Within r2SCAN+D3(BJ)-ATM, an As atom occupying a N lattice site (site 2 of 4) in NbW4CN4 (space group P3m1) (1 in 16) is found to have a substitution energy of 2.83 eV.

Bi substituting for Ti in Ti2AlC MAX phase (space group P63/mmc) (1 in 16) was studied in r²SCAN, where its substitution energy equals 5.42 eV.

Within r²SCAN, a Pb atom occupying a Ge lattice site in MgAg2GeS4 (space group I-4) (1 in 5) is found to have a substitution energy of 1.01 eV.

Within PBEsol, a Ni atom occupying an Al lattice site in delafossite silver aluminate (space group R-3m) (1 in 7) is found to have a substitution energy of 5.84 eV.

Within SevenNet-l3i5 (machine-learned potential), a Br atom occupying a Se lattice site (next to 6 Pb) in PbSnSe2 (space group R-3m) (1 in 16) is found to have a substitution energy of -0.14 eV.

A Cu atom occupying an Au lattice site in NbAu2 (space group Cmcm) (1 in 24) was studied in r²SCAN, where its substitution energy equals 0.45 eV.

A B atom occupying a Be lattice site in BeHgS2 (space group P-4m2) (1 in 8) was studied in r2SCAN+SOC (remark: doubtful: it includes the strain energy of another functional's geometry), where its substitution energy equals 3.46 eV.

Within TM, V substituting for Hf in Ba2HfTe4 (space group P21/m) (1 in 4) (remark: doubtful: it includes the strain energy of another functional's geometry) is found to have a substitution energy of 1.63 eV.

Within r²SCAN, a Fe atom occupying an Ir lattice site in Ir2Co3 (space group I4/mmm) (1 in 10) (remark: doubtful: it relaxed to a cell whose proportions differ from the given one's by over 8%) is found to have a substitution energy of -0.38 eV.

A Hg atom occupying a Cd lattice site (next to 4 Te) in Mg2Cd2SeTe3 (space group R3m) (1 in 8) was studied in r²SCAN, where its substitution energy equals 0.79 eV.

Within GAM, an As atom occupying a Se lattice site in BeAg2GeSe4 (space group I-4) (1 in 16) (remark: doubtful: it includes the strain energy of another functional's geometry) is found to have a substitution energy of 1.45 eV.

Within MACE-MPA-0 (machine-learned potential), a Mn atom occupying a Cu lattice site in Mg4La2PtCu (space group Amm2) (1 in 4) is found to have a substitution energy of 1.07 eV.

Within HSE06, a Pd atom occupying an Au lattice site in AuCu (space group Pmma) (1 in 16) is found to have a substitution energy of -0.43 eV.

A Li atom occupying a Ga lattice site (5-fold site) in SrPtGa3 (space group C2/c) (1 in 18) was studied in SG4 (remark: doubtful: it includes the strain energy of another functional's geometry), where its substitution energy equals 0.83 eV.

A Ga atom occupying an Al lattice site in ScAgZnAl (space group F-43m) (1 in 8) was studied in HSE06 (remark: doubtful: it includes the strain energy of another functional's geometry), where its substitution energy equals 0.15 eV.

A Te atom occupying a S lattice site (next to 2 Sn and 1 Zr) in ZrTiSn2S8 (space group P2/m) (1 in 16) was studied in r2SCAN+SOC (remark: doubtful: it includes the strain energy of another functional's geometry), where its substitution energy equals 0.91 eV.

Mg substituting for Tl in TlCuPSe3 (space group P21/c) (1 in 8) was studied in PBEsol, where its substitution energy equals 0.54 eV.

Within PBEsol, a Na atom occupying a Ba lattice site in Rb2BaO2 (space group C2/m) (1 in 7) is found to have a substitution energy of 3.81 eV.

Within r²SCAN, a P atom occupying an O lattice site (site 2 of 2) in palladium sulfate (space group C2/c) (1 in 32) (remark: doubtful: it includes the strain energy of another functional's geometry) is found to have a substitution energy of 3.01 eV.

Within PBEsol, a Fe atom occupying an Ir lattice site in Sr2IrCoSi2 (space group P-4m2) (1 in 4) is found to have a substitution energy of 1.04 eV.

Sb substituting for Si (next to 3 Ge and 1 Sn) in Si2GeSn (space group R-3m) (1 in 16) was studied in optB88-vdW (remark: doubtful: it includes the strain energy of another functional's geometry), where its substitution energy equals 0.43 eV.

Within r²SCAN, a Ni atom occupying a Zn lattice site in zinc silicate (space group I-42d) (1 in 8) is found to have a substitution energy of 1.73 eV.

Within r2SCAN+SOC, a Ti atom occupying a vanadium lattice site in VW2B2 (space group P4/mbm) (1 in 6) is found to have a substitution energy of -0.07 eV.

Within r2SCAN+SOC, a Lu atom occupying a Zr lattice site in Cs2Cu2ZrTe4 (space group C222) (1 in 4) (remark: doubtful: it includes the strain energy of another functional's geometry) is found to have a substitution energy of 0.34 eV.

Within optPBE-vdW, a Pd atom occupying an Ir lattice site (next to 6 Ir and 6 Ta) in Ta4Ir5 (space group I4/mmm) (1 in 15) (remark: doubtful: it includes the strain energy of another functional's geometry) is found to have a substitution energy of 0.85 eV.

Within PET-OMat-S (machine-learned potential), a Sb atom occupying a S lattice site (site 1 of 2) in a sheet of TiS2I2 (1 in 12) is found to have a substitution energy of 1.33 eV.

An As atom occupying a Sb lattice site in AgCuSb (space group P4/nmm) (1 in 8) was studied in LDA (remark: doubtful: it includes the strain energy of another functional's geometry), where its substitution energy equals 0.14 eV.

Within r²SCAN, C substituting for Si in SnGe5Si2 (space group Amm2) (1 in 8) is found to have a substitution energy of 2.24 eV.

Within r²SCAN, a Sn atom occupying a Si lattice site in ScPdSi (space group Pnma) (1 in 8) is found to have a substitution energy of 0.70 eV.

Within r2SCAN+D3(BJ)-ATM, a Ge atom occupying a Sn lattice site in antiperovskite Ca3SnO (space group Pm-3m) (1 in 8) is found to have a substitution energy of 0.39 eV.

F substituting for O in Sc3GaO (space group Pm-3m) (1 in 7) was studied in SevenNet-0 (machine-learned potential), where its substitution energy equals 2.43 eV.

Zn substituting for Pb in rock-salt PbTe (space group Fm-3m) (1 in 16) was studied in r²SCAN, where its substitution energy equals 0.59 eV.